## cesium magnesium fluoride [Pm3̄m]
DFT-HSE06 results
theoretical bandgap: 9.01 eV

## potassium plumbite [Cm]
HSE06+D3 results
theoretical bandgap: 2.84 eV

## Cs2OsO4Cl2 [P-4m2]
DFT-HSE06 results
theoretical bandgap: 2.40 eV

## YFeGe₂ [Cmcm]
DFT-r2SCAN results
theoretical bandgap: 0.00 eV

## RbPt2HgTl [Pmmm]
DFT-r2SCAN results
theoretical bandgap: 0.00 eV

## Ca₂EuCoO₅ [P4mm]
DFT-r2SCAN results
theoretical bandgap: 0.00 eV

## PbMgB₂O₅ [P1̄]
DFT-HSE06 results
theoretical bandgap: 3.81 eV

## Ta₃N₄ [I4̄3d]
DFT-r2SCAN results
theoretical bandgap: 0.00 eV